First-principles data

a-GaZnO (Ga:Zn = 5:1), O atom (bonded to 2 Ga and 1 Zn; 3.22 Å from the defect) at interstitial H (charge -1; as a hydroxyl; nearest metals Ga at 2.5 Å, Zn at 2.5 Å, Ga at 2.6 Å, Ga at 2.7 Å and Ga at 2.9 Å) by LAK on r2SCAN geometries (remark: such values missed their lab check; a learned potential made the glass; metals trap two of the electrons) -> ¹⁷O C_Q 5.22 MHz
a-In–Ga–Zn–O with cation ratio In:Ga:Zn = 3:2:1, O atom (bonded to 2 In, 1 Ga and 1 Zn; 3.15 Å from the defect) at an O vacancy holding one H (charge +1; as H on metal; the missing O was bonded to 2 In and 1 Ga; nearest metals Ga at 1.8 Å, In at 2.2 Å, In at 2.3 Å, In at 3.6 Å and Ga at 3.7 Å) by LAK on r2SCAN geometries (remark: such values missed their lab check; a learned potential made the glass) -> ¹⁷O C_Q 2.94 MHz